Calculated properties

Compound	Case	Method	Remark	Initial-state ΔEB(In 3d) w.r.t. perfect crystal (avg. of 2 atoms at r = 2.8 Å from defect center, lower-valued of 2 site types at this r) [eV]	Initial-state ΔEB(In 3d) w.r.t. perfect crystal (one atom at r = 2.8 Å from defect center, higher-valued of 2 site types at this r) [eV]	In 3d initial-state CLS (binding-energy scale, perfect-crystal reference) of one atom at a distance of 3.4 Å from the defect centre [eV]	In 3d initial-state CLS (binding-energy scale, perfect-crystal reference) of one atom at a distance of 3.5 Å from the defect centre [eV]
c-In₂O₃	pair made of Sn substituting for In and interstitial O, charge state -1, at the In site coordinated by 6 O at 2.13–2.23 Å	r²SCAN	such values missed their lab check, which had only other elements	-0.57	-0.21	-0.30	-0.32